Simulation summary

r2SCAN gives monoclinic (P21/c) HfO2 with Ti on 9.38% of the cation sites (stress-free, one quasi-random Hf29Ti3O64 cell) a mean static relative permittivity at constant strain of 19.4, a smallest principal component of the clamped static dielectric tensor of 15.4, an intermediate principal component of the static permittivity tensor (clamped) of 20.1 and a largest principal low-frequency dielectric constant, clamped (fixed strain) of 22.5.

r2SCAN predicts that Mo substituting for Ga (Mo_{Ga}) in ZB GaAs (remark: the spin is unsure) has a number of unpaired electrons (q = +1) of 2, a number of unpaired electrons (q = -1) of 0.0 and a Mo local moment for q = +1 (PAW sphere) of 1.72 μB.

HSE06 predicts that an extra carbon atom in an interstitial position near the SiO2/SiC(11-20) boundary (4H polytype) (0.9 Å into the amorphous SiO2 from interface 1, bonded to 1 C + 1 O at charge +2, bonded to 1 O at charge -2) (remark: one site in one model; a metastable level; includes a wider rearrangement of the stack; the defect moves or rebonds away from this site; not converged with the cell's size; its depth differs with its charge; this method missed its lab check) has a defect level (-1/-2) above EV of 4H-SiC of 2.66 eV, an EC − ε(-1/-2) of 4H-SiC of 0.47 eV, a thermodynamic charge-state transition energy (-1/-2) measured from the valence band top of amorphous SiO2 of 5.05 eV and an energy from the -1/-2 transition level up to the amorphous SiO2 CBM of 2.42 eV.

optB88-vdW//r2SCAN+rVV10 predicts that the reaction O-H* + hexyne → O-(hexyne·H)* (hexyne = 3-hexyne) on methylated amorphous SiO2 with 2.8 × 10¹⁴ Si-CH3/cm² and 1.4 × 10¹⁴ OH/cm² (SiOCH model) (surface cell area 1.45 nm²) (remark: r2SCAN+rVV10 missed its lab check on barriers; one patch of a glass that a learned potential made; the slab may have a lower form) has an activation barrier from the adsorbed state of 1.90 eV and a transition-state energy relative to the separated reactants of 0.96 eV.

PBE0-D3(BJ)/SMD//B3LYP-D4 with 12 explicit outer waters predicts that [Hf(OH)6]²⁻(aq) + H2O2(aq) ⇌ [Hf(O2)(OH)4(H2O)]²⁻(aq) + H2O (ligand, in any protonation state: peroxide) (remark: not checked against measurements, and ωB97M-V/SMD's mean absolute error on binding constants is 1.8 log units; a structure keeps a stray imaginary mode) has a log K value for the reaction at 25 °C of 5.0.

CCSD(T)//ωB97X-D3(BJ) predicts that the gas-phase dissociative ionization e⁻ + AcOEt → OAc + C2H5⁺ + 2 e⁻ (parent molecule: ethyl acetate) has a thermochemical threshold Eth(0 K) of 11.91 eV.

PBEsol gives Ta substituting for B (Ta_{B}) in zinc-blende BN (neutral charge state, spin magnetic moment 2 μB) (remark: rough, as a distortion around the defect is nearly unstable; the force constants are rough) a longitudinal force constant ΦL(Ta–N) for the 4 N atoms nearest to Ta of 25.7 eV/Å².

PBE0-D3(BJ) gives the gas-phase reaction SiMe3(vinyl) → SiHMe3 + C2H2 (remark: not checked against measurements) a Δ‡H at 298 K (one step) of 360.7 kJ/mol and an entropy of activation at 298 K and 1 bar (one step) of 7 J/(mol K).